Computed values

(102) ordered Hg₀.₅Cd₀.₅Se surface [I4̄2d, tetragonal], HgCdSe₂ termination above HgCdSe₂, from the bulk band edges / HSE / valence band maximum below the vacuum level: 6.00 eV
Mg6TiO8 [Fm-3m], interstitial H, in the growth that favours it most / r2SCAN with HSE06 band edges / formation energy (charge +1, Fermi level at VBM): -2.31 eV / formation energy (charge 0, Fermi level at VBM): 2.29 eV / formation energy (charge -1, Fermi level at VBM): 8.23 eV
Hf₀.₆₂₅Cr₀.₃₇₅O₂ [P2₁/c, monoclinic], random substitutional alloy / HSE / calculated band-gap energy: 2.63 eV
Bi₂Te₂Se₀.₁₃₃S₀.₈₆₇ [R3̄m, rhombohedral], random substitutional alloy / r2SCAN+rVV10 / mixing enthalpy ΔH_mix: 0.9 meV per atom / regular solution parameter Ω: 0.038 eV per shared site / ρ: 7.38 g/cm³ / unit-cell volume increase over the Vegard value: -0.1 %
(010) Ba₄InO surface [Cmcm, orthorhombic], 2 Ba termination above In / r2SCAN+rVV10 / cleavage energy: 50.2 meV Å⁻² / tensile surface stress τ averaged over in-plane directions: 0.6 N/m
La6TaO12 [R-3], (10-11) surface, ending in O over O and La / r²SCAN / shift of the outer O atoms toward the vacuum, relative to the slab midplane: 0.02 Å
Ba2CaCu2HgO6 [P4/mmm], (101) surface, ending in CuO over Ba, from the bulk band edges / HSE / valence band maximum below the vacuum level: 4.02 eV
(100) AlCrSbO₆ surface [P4₂nm, tetragonal], 3 O termination above AlCrSb / r2SCAN+U / specific surface energy: 1.42 J m⁻²
(101) La₂MgO₄ surface [I4/mmm, tetragonal], O termination above La, from the bulk band edges / HSE / CBM depth below vacuum: 1.45 eV
Cu2Hg0.25Fe0.75GeS4 [I-42m], random alloy / r²SCAN / formation energy from the elements: -0.45 eV atom⁻¹
β-arsenic tritelluride [R3̄m, rhombohedral], neutral As monovacancy, under arsenic-rich conditions / r2SCAN+rVV10 / formation energy before relaxation: 1.25 eV
wurtzite beryllium oxide, defect pair of H in an interstitial position and a Be monovacancy / r²SCAN / trap level E_t − E_v (+/0): 0.25 eV / trap level E_t − E_v (0/-): 0.96 eV / trap level E_t − E_v (-/3-): 7.06 eV